When SnSi₃C₄ in P4̄3m is calculated with PBEsol, the K_0 is 196 GPa.

We ran PBE on RuTiSn in P6₃/mmc and found that its D_calc is 8.774 g/cm^3, its nearest-neighbor distance averaged over all atoms is 2.692 Å, its unit cell dimension a is 4.606 Å, its cell parameter along the c axis is 5.515 Å and its average of the 11 shortest interatomic distances from the Ru site is 2.860 Å.